Computed values

r2SCAN predicts that Fe2P-type Pt2Ge (P-62m) has a density of states within about 0.4 eV of the Fermi level of 0.247 states/eV per atom.
optB88-vdW gives VSiTe (#129) a density of states within about 0.4 eV of the Fermi level of 0.607 states/eV per atom.